First-principles data

According to PET-OMat-S (machine-learned potential), ordered Cs<sub>0.5</sub>Rb<sub>0.5</sub>ZnBi in P-3m1, #164 (remark: without LO-TO splitting) has a highest-frequency Γ mode without LO–TO splitting of 147 1/cm.

According to SevenNet-0 (machine-learned potential), the potassium cadmium chloride K<sub>3</sub>Cd<sub>2</sub>Cl<sub>7</sub> in I4/mmm, #139 (fixed Rb<sub>3</sub>Cd<sub>2</sub>Cl<sub>7</sub> cell) (remark: without LO-TO splitting) has a highest-frequency Γ mode without LO–TO splitting of 205 1/cm.